a Si dangling bond (backed by two O and one Si) near the interface of SiO2 on Si0.75Ge0.25(110) strained to Si, 1.4 Å into the amorphous SiO2 from interface 1, total charge 0, reaction: Si• + HF → Si-F + H by r²SCAN+rVV10 (remark: one path at one site in one model; not checked against measurements) → forward barrier 0.79 eV, reverse barrier 1.73 eV, reaction energy (final less initial state) -0.95 eV
SiO2 on (001) silicon, Si dangling bond (backed by three Si, a model of the Pb1 centre) near the interface, 0.6 Å into the Si from interface 2, total charge 0, reaction: Si-H + HF → Si-F + H2 by r²SCAN (remark: one path at one site in one model; not checked against measurements) → forward barrier 1.53 eV
a Si dangling bond (backed by three Si) near the interface of HfO2/SiO2 on Si(001), 0.6 Å into the Si from interface 4, the lower (001) face of Si against SiO2, total charge 0, reaction: Si-H → H in one of that atom's back bonds by r²SCAN (remark: one path at one site in one model; the same calculation in HSE06 missed its lab check) → forward barrier 1.43 eV, reverse barrier 0.19 eV, reaction energy (final less initial state) 1.23 eV
threefold-coordinated C atom on a top-layer Si site (three C neighbors, one dangling bond) near the polar 4H-SiC/SiO2 interface in model 4, 0.9 Å into the 4H-SiC from interface 1, the Si face, (0001), of 4H-SiC against SiO2, total charge 0, reaction: C-H + H2O → C-OH + H2 by HISS (remark: one path at one site in one model; not checked against measurements) → forward barrier 5.16 eV